Simulation summary

Q: What does BLYP give for Ba substituting for Sr in Sr2Ca6RhAg (space group Fm-3m) (1 in 8)?
A: The density of states within about 0.4 eV of the Fermi level is 0.672 states/eV per atom.

Task: estimate the PBEsol result for Lu at the Pd position in delafossite PdCoO₂ (1/7 substitution).
Answer: density of states within about 0.4 eV of the Fermi level 0.321 states/eV per atom

Q: What does PBEsol give for C at the B position in tetragonal LaMn₂BSi₂ (space group P4/mmm, no. 123) (1/4 substitution)?
A: The density of states within about 0.4 eV of the Fermi level is 0.657 states/eV per atom, the spin polarisation near the Fermi level is -10.69 %, the net spin moment of the cell is 2.355 μB and the largest spin moment on one atom is 0.430 μB.

Q: What does PBEsol give for Cu at the Ni position (next to 3 Fe and 9 Ni) in rhombohedral FeNi₄ (space group R3̄m, no. 166) (1/28 substitution)?
A: The density of states within about 0.4 eV of the Fermi level is 1.308 states/eV per atom, the spin polarisation near the Fermi level is -50.40 %, the net spin moment of the cell is 33.72 μB and the largest spin moment on one atom is 2.435 μB.

Task: estimate the r2SCAN result for Lu at the La position in rhombohedral perovskite LaCuO₃ (1/8 substitution).
Answer: density of states within about 0.4 eV of the Fermi level 0.253 states/eV per atom

Task: estimate the r2SCAN+rVV10 result for tetragonal Mg₆InAl (space group P4/mmm, no. 123).
Answer: density of states within about 0.4 eV of the Fermi level 0.394 states/eV per atom

Task: estimate the PBEsol result for As substituting for N in La6Sn2NO (space group Fm-3m) (1 in 4).
Answer: density of states within about 0.4 eV of the Fermi level 0.792 states/eV per atom

Task: estimate the LDA result for hexagonal FeCoSi (space group P6̄2m, no. 189).
Answer: density of states within about 0.4 eV of the Fermi level 1.065 states/eV per atom, spin polarisation near the Fermi level -47.14 % and largest spin moment on one atom 2.063 μB

Q: What does r2SCAN+SOC give for a neutral As-site vacancy in rocksalt indium monoarsenide (simulation box of 32 atoms)?
A: The density of states within about 0.4 eV of the Fermi level is 0.416 states/eV per atom.

Task: estimate the r2SCAN result for Sn at the Co position in L21 TaCo₂Al (1/16 substitution).
Answer: density of states within about 0.4 eV of the Fermi level 0.176 states/eV per atom, spin polarisation near the Fermi level 81.68 %, net spin moment of the cell 17 μB and largest spin moment on one atom 1.268 μB

Q: What does HSE06 give for a neutral Se-on-Ir antisite defect in rhombohedral La₈Ir₃Te₄Se (space group R3̄m, no. 166) (simulation box of 32 atoms)?
A: The density of states within about 0.4 eV of the Fermi level is 0.505 states/eV per atom.

Task: estimate the HISS result for Ca2LaYGa4Si4 (space group C2/m).
Answer: density of states within about 0.4 eV of the Fermi level 0.283 states/eV per atom